HSE06 gives the boron–hydrogen complex (B(Si)–H(i)) in 4H-silicon carbide (space group P63mc, #186) (4H polytype, charge -1, spin 1/2, on the hexagonal site of Si, about C3v symmetry, nucleus: C with 4 Si at 1.88 to 1.89 Å, 3.55 Å from the atom with the most spin, mean of 3 alike) a principal ¹³C hyperfine value (smallest in size) of 17.2 MHz, a principal ¹³C hyperfine value (middle in size) of 17.4 MHz, a principal ¹³C hyperfine value (largest in size) of 18.0 MHz and a core-polarization part of the isotropic ¹³C hyperfine coupling of 0.58 MHz.